Calculations on the gas-phase reaction Sn(NEt2)4 → Sn(NHEt)(NEt2)3 + C2H4 with transition-state theory on ωB97M(2)//PBE0-D3(BJ) (remark: not checked against measurements) yield a log10 of the high-pressure-limit rate constant in s⁻¹ at 200 °C of -15.9, a log10 of the high-pressure-limit rate constant in s⁻¹ at 300 °C of -10.8 and a log10 of the high-pressure-limit rate constant in s⁻¹ at 400 °C of -7.1. Calculations on the gas-phase reaction ZnH(NEt2) → Zn + HNEt2 with transition-state theory on r2SCAN-D4//PBE0-D3(BJ) (remark: not checked against measurements) yield a log10 of the high-pressure-limit rate constant in s⁻¹ at 200 °C of -12.5, a log10 of the high-pressure-limit rate constant in s⁻¹ at 300 °C of -8.0 and a log10 of the high-pressure-limit rate constant in s⁻¹ at 400 °C of -4.8. With transition-state theory on CCSD(T)//PBE0-D3(BJ), we obtain for the gas-phase reaction ZnCl(NEt2) → ZnCl(NHEt) + C2H4 (remark: not checked against measurements) a log10 of the high-pressure-limit rate constant in s⁻¹ at 200 °C of -16.9, a log10 of the high-pressure-limit rate constant in s⁻¹ at 300 °C of -11.5 and a log10 of the high-pressure-limit rate constant in s⁻¹ at 400 °C of -7.8. Calculations on the gas-phase reaction Hf(OEt)4 → HfH(OEt)3 + MeCHO with transition-state theory on CCSD(T)//ωB97M-V (remark: not checked against measurements; the saddle lies below the separated products) yield a log10 of the high-pressure-limit rate constant in s⁻¹ at 200 °C of -11.5, a log10 of the high-pressure-limit rate constant in s⁻¹ at 300 °C of -7.3 and a log10 of the high-pressure-limit rate constant in s⁻¹ at 400 °C of -4.3. With transition-state theory on PBE0-D3(BJ), we obtain for the gas-phase reaction PH2(OiPr) → PH + iPrOH (remark: not checked against measurements; the products need a change of spin) a log10 of the high-pressure-limit rate constant in s⁻¹ at 200 °C of -15.0, a log10 of the high-pressure-limit rate constant in s⁻¹ at 300 °C of -10.0 and a log10 of the high-pressure-limit rate constant in s⁻¹ at 400 °C of -6.5. Calculations on the gas-phase reaction AlH2(SiMe3) → AlH + SiHMe3 with transition-state theory on r2SCAN-D4//PBE0-D3(BJ) (remark: not checked against measurements) yield a log10 of the high-pressure-limit rate constant in s⁻¹ at 200 °C of -4.2, a log10 of the high-pressure-limit rate constant in s⁻¹ at 300 °C of -1.3 and a log10 of the high-pressure-limit rate constant in s⁻¹ at 400 °C of 0.7. With transition-state theory on r2SCAN-D4//PBE0-D3(BJ), we obtain for the gas-phase reaction Ti(vinyl)(NMe2)3 → TiH(NMe2)3 + C2H2 (remark: not checked against measurements) a log10 of the high-pressure-limit rate constant in s⁻¹ at 200 °C of -9.6, a log10 of the high-pressure-limit rate constant in s⁻¹ at 300 °C of -5.6 and a log10 of the high-pressure-limit rate constant in s⁻¹ at 400 °C of -2.8. Calculations on the gas-phase reaction Ga(nPr)Cl2 → GaHCl2 + propene with transition-state theory on ωB97M-V//PBE0-D3(BJ) (remark: not checked against measurements) yield a log10 of the high-pressure-limit rate constant in s⁻¹ at 200 °C of -7.4, a log10 of the high-pressure-limit rate constant in s⁻¹ at 300 °C of -3.8 and a log10 of the high-pressure-limit rate constant in s⁻¹ at 400 °C of -1.3. Calculations on the gas-phase reaction B(iPr)Cl2 → BHCl2 + propene with transition-state theory on PBE0-D3(BJ) (remark: not checked against measurements) yield a log10 of the high-pressure-limit rate constant in s⁻¹ at 200 °C of -5.7, a log10 of the high-pressure-limit rate constant in s⁻¹ at 300 °C of -2.5 and a log10 of the high-pressure-limit rate constant in s⁻¹ at 400 °C of -0.3. Calculations on the gas-phase reaction SeH(nPr) → SeH2 + propene with transition-state theory on r2SCAN-D4//PBE0-D3(BJ) (remark: not checked against measurements) yield a log10 of the high-pressure-limit rate constant in s⁻¹ at 200 °C of -13.0, a log10 of the high-pressure-limit rate constant in s⁻¹ at 300 °C of -8.2 and a log10 of the high-pressure-limit rate constant in s⁻¹ at 400 °C of -4.9. Calculations on the gas-phase reaction Cu(NEt2) → CuH + EtN=CHMe with transition-state theory on CCSD(T)//PBE0-D3(BJ) (remark: not checked against measurements) yield a log10 of the high-pressure-limit rate constant in s⁻¹ at 200 °C of -1.2, a log10 of the high-pressure-limit rate constant in s⁻¹ at 300 °C of 1.4 and a log10 of the high-pressure-limit rate constant in s⁻¹ at 400 °C of 3.2. Calculations on the gas-phase reaction Si(NMe2)3(StBu) → Si(NMe2)3(SH) + Me2C=CH2 with transition-state theory on ωB97M(2)//PBE0-D3(BJ) (remark: not checked against measurements) yield a log10 of the high-pressure-limit rate constant in s⁻¹ at 200 °C of -11.6, a log10 of the high-pressure-limit rate constant in s⁻¹ at 300 °C of -7.1 and a log10 of the high-pressure-limit rate constant in s⁻¹ at 400 °C of -3.9.